Formula  System  Functional  Remark  Result
4H-silicon carbide  defect pair of interstitial O and B replacing C (O_i–B_C), 4H polytype, charge +1, on the C site with 4 Si at 1.89 Å, atom: Si with 1 O at 1.76 Å and 3 C at 1.83 to 1.87 Å, 1.8 Å from the defect  HSE06 ΔSCF on r2SCAN geometries  such values missed their lab check; the frozen core may make Si's shifts 10 to 20% too large  silicon 2p core-electron binding energy minus its value at the same site in the defect-free lattice 1.44 eV; Si 2p core-level binding energy shift relative to the average over Si sites in the perfect crystal 1.42 eV
SiO2 on the {0001} faces of 4H-SiC  Si atom (bonded to 1 O at 1.61 Å and 3 C at 1.84 to 1.98 Å; 2.2 Å from the defect's centre; 0.2 Å into the 4H-SiC from the interface at the C face (000-1) of 4H-SiC) at interstitial C (charge +2; 2.3 Å into the 4H-SiC from the interface at the C face (000-1) of 4H-SiC) in a stack  PBEsol ΔSCF on HSE06 geometries  atoms' shifts narrowly missed their lab check; one small model of the interface; the frozen core made Si's shifts 12% too large in test molecules  Si 2p core-level shift (CLS) referenced to the average binding energy inside the 4H-SiC with the defect absent 1.91 eV; initial-state (IS) core-level shift ΔEIS of Si 2p, with the mean binding energy inside defect-free 4H-SiC taken as zero 1.67 eV; core-hole screening component of the silicon 2p XPS shift from the mean peak position inside the 4H-SiC without the defect 0.24 eV
SiO2-on-silicon system with (111) substrate orientation  Si atom (bonded to 3 O at 1.62 to 1.64 Å and 1 Si at 2.38 Å; 1.4 Å from the defect's centre; 3.7 Å into the amorphous SiO2 from the interface) at an O vacancy (charge 0; 5.1 Å into the amorphous SiO2 from the interface) in a stack  HSE06 ΔSCF  atoms' shifts narrowly missed their lab check; one small model of the interface; the frozen core made Si's shifts 12% too large in test molecules  Si 2p BE shift vs. the same atom without the defect -0.60 eV
silicon-I  Rh substitutional (Rh_Si), charge +1, atom: Si with 1 Rh at 2.33 Å and 3 Si at 2.37 Å, 2.3 Å from the defect  HSE06 ΔSCF on r2SCAN geometries  such values missed their lab check; one k-point can split like atoms by about 0.3 eV; the frozen core may make Si's shifts 10 to 20% too large  ΔEB(Si 2p) relative to the perfect crystal 0.44 eV
interface model of orthorhombic HfO2(100) on a-SiO2  Si atom (bonded to 4 O at 1.58 to 1.61 Å; 5.9 Å into the amorphous SiO2 from the interface) (the higher in binding energy of 2 such) in a stack  r2SCAN ΔSCF on HSE06 geometries  atoms' shifts narrowly missed their lab check; one small model of the interface; the frozen core made Si's shifts 12% too large in test molecules  Si 2p core-electron binding energy shift (ΔCEBE), with the a-SiO2 interior average set to zero -0.01 eV
HfO2/SiO2 on Si(110)  mean line of the regular Si atoms inside the amorphous SiO2 on the channel's lower face in a stack  HSE06 ΔSCF  one small model of the interface; the frozen core made Si's shifts 12% too large in test molecules; includes this model's interface dipole  Si 2p binding energy shift relative to the average inside the Si layer 3.28 eV